Computed values

At the r²SCAN level, the (021) facet of orthorhombic titanium tin carbide (Ti3SnC) in Cmcm, no. 63 (outermost layer Ti, subsurface C and Ti) shows a vacuum work function of 3.24 eV.